crystal, space group, method, theoretical energy difference ΔE (absorption onset minus band gap) [eV], direct-transition absorption onset at α = 10 × 10⁴ cm⁻¹ [eV], direct-transition absorption coefficient α(589 nm) [per μm], ideal solar conversion efficiency of a 0.5 micron thick PV cell without phonon-assisted absorption [%]
tetragonal rubidium lithium mercury sulfide (RbLiHgS2), #119, r2SCAN+rVV10 shifted to the HSE06 gap, 0.09, 3.02, 0.50, 18.8